{"compound": "Hf1 Si6 Ta1 Ti1", "space_group": "P2", "method": "PW91", "remark": "doubtful: it includes the strain energy of another functional's geometry", "formation energy [eV/atom]": -0.48}
{"compound": "V2O5", "space_group": "Pmmn", "method": "LDA", "maximum first-shell O–neighbour separation r_max [Å]": 2.020}
{"compound": "Cu1 Pt1", "space_group": "Pm3̄m", "method": "GGA-PBE", "formation energy [eV/atom]": -0.10}
{"compound": "Mg5 Se6 Zn1", "space_group": "R3", "method": "LDA", "remark": "doubtful; without LO-TO splitting", "highest-frequency Γ mode without LO–TO splitting [cm⁻¹]": 306}
{"compound": "Mg3ZnO4", "space_group": "P4/mmm", "method": "GGA-PBEsol", "V/N [Å^3/atom]": 9.4}
{"compound": "Al1 B7 N8", "space_group": "Imm2", "system": "4 GPa", "method": "GFN1-xTB (tight binding)", "remark": "doubtful: the gap is so narrow that the bands may be inverted", "electron band mass [m_e]": 1.18}
{"compound": "ordered AlP₀.₅As₀.₅", "space_group": "R3m", "method": "SevenNet-l3i5 (machine-learned potential)", "ΔE vs. P4̄m2 order [meV per atom]": 1.445}
{"compound": "SnSi4Ge5", "space_group": "I-4m2", "system": "-2.4% biaxial strain in the (001) plane", "method": "GGA-PBE", "E(ε) − E(0) [meV per atom]": 11.26, "average in-plane stress (σ_xx + σ_yy)/2 (tensile > 0) [GPa]": -3.334}
{"compound": "TiN", "space_group": "Fm-3m", "system": "on the lattice of HfN", "method": "PET-OMat-S (machine-learned potential)", "compression modulus [GPa]": 124, "experiment": "unstrained TiN (rock salt (B1), Fm-3m): bulk modulus = 288 GPa"}
{"compound": "rock-salt MgS", "space_group": "Fm3̄m", "system": "+2.25% biaxial strain parallel to (111)", "method": "GW (G₀W₀@PBE)", "computed lowest direct band-gap energy E_dir [eV]": 4.768}
{"compound": "Al1 Ga3 In2 P6", "space_group": "Cm", "system": "+0.8% biaxial strain parallel to (100)", "method": "PET-MAD-S 1.6 (machine-learned potential)", "E(ε) − E(0) [meV per atom]": 1.387, "average in-plane stress (σ_xx + σ_yy)/2 (tensile > 0) [GPa]": 1.226}
{"compound": "C1 Mo1 N1 Zr1", "space_group": "R3m", "method": "LDA", "Debye temperature from elastic wave velocities [K]": 695.1}
{"compound": "rutile-type ZrO₂", "system": "-0.75% biaxial strain parallel to (001)", "method": "GGA-PBEsol", "E(ε) − E(0) [meV per atom]": 1.724, "average in-plane stress (σ_xx + σ_yy)/2 (tensile > 0) [GPa]": -2.595}
{"compound": "Cd1 Cu1 O8 W2", "space_group": "P2", "method": "SevenNet-l3i5 (machine-learned potential)", "minimum optical phonon frequency ω_min at the Γ point (imaginary modes negative) [cm⁻¹]": 65.40}
{"compound": "As", "space_group": "Pm-3m", "method": "WC", "electronic density of states near the Fermi level (within about 0.2 eV) [states/eV per atom]": 0.414}
{"compound": "Al2 Ba1 O6 Zr1", "space_group": "P4/mmm", "method": "PET-OMat-S (machine-learned potential)", "remark": "without LO-TO splitting", "highest-frequency Γ mode without LO–TO splitting [cm⁻¹]": 834}
{"compound": "Ge2 Sb2 Se2 Te3", "space_group": "Cm", "method": "PET-MAD-S 1.6 (machine-learned potential)", "formation energy [eV/atom]": -0.10}
{"compound": "Li2 O6 Ta1 V1", "space_group": "P4/m", "method": "GGA-PBE", "remark": "doubtful", "electron band mass [m_e]": 0.56}
{"compound": "ordered Ga₀.₅Al₀.₅N", "space_group": "P3m1", "system": "shear strain of +2.25% between the [112̄0] and [11̄00] directions", "method": "MACE-MPA-0 (machine-learned potential)", "E(ε) − E(0) [meV per atom]": 1.842, "tangential stress [GPa]": 2.349}
{"compound": "Al3 As1 P2", "space_group": "Imm2", "system": "keeping the Ga₃P₂As lattice", "method": "r2SCAN+D3(BJ)-ATM", "remark": "without LO-TO splitting", "highest-frequency Γ mode without LO–TO splitting [cm⁻¹]": 450}
{"compound": "Fe5 Ni4 Pt3", "space_group": "Pm", "method": "optB88-vdW", "net magnetization [μB/atom]": 1.42}
{"compound": "Co2 Ru1 Si6", "space_group": "P3̄m1", "method": "rev-vdW-DF2", "formation energy [eV/atom]": -0.38}
{"compound": "inverse perovskite Ti₃InN", "system": "uniaxial strain ∥ [110]: +2.25%, transverse dimensions constant", "method": "SevenNet-0+D3(BJ) (machine-learned potential)", "minimum optical phonon frequency ω_min at the Γ point (imaginary modes negative) [cm⁻¹]": 142.0}
{"compound": "Hf2Ti3N5", "space_group": "R-3m", "method": "PW91", "electronic density of states near the Fermi level (within about 0.2 eV) [states/eV per atom]": 0.393}